DFT results

Pb6Se5Te (Pmmm, no. 47), Br_Se defect (site 2 of 3), 1-in-20 replacement
functional: HSE06
theoretical max. energy gap near EF: 0.631 eV
theoretical E_LUMO − E_HOMO: 0.000 eV

MgHf2Zr (P4mm)
functional: PET-OMAD-S (machine-learned potential)
G_VRH: 35.81 GPa
polycrystalline Young's modulus (Hill): 92.89 GPa
C11: 145.5 GPa
C12: 27.94 GPa
C13: 60.24 GPa
C33: 99.65 GPa

Ag8Al (I4/mmm)
functional: HSE06
remark: doubtful: it includes the strain energy of another functional's geometry
ΔHf: -0.02 eV atom⁻¹

LaPd4Al (Cmmm, no. 65), V_La (q = 0) defect, 36-atom host supercell
functional: r2SCAN
average outward displacement of the defect's nearest neighbors: -0.012 Å
maximum displacement of a host atom from its unrelaxed position: 0.097 Å